compound  case  theory  remark  ¹¹⁵In C_Q [MHz]
amorphous-phase InGaZnO4  In atom (bonded to 6 O; 3.65 Å from the defect) at an O vacancy holding one H (charge -1; as H on metal; the missing O was bonded to 1 In, 1 Ga and 2 Zn; nearest metals Ga at 1.7 Å, Zn at 2.0 Å, Zn at 2.4 Å, In at 3.1 Å and Ga at 3.2 Å)  LAK on r²SCAN geometries  such values missed their lab check, which had only other elements; a learned potential made the glass; it may ionize in a larger cell; metals trap two of the electrons, and in HSE06 such forms are almost never as stable as charge +1  181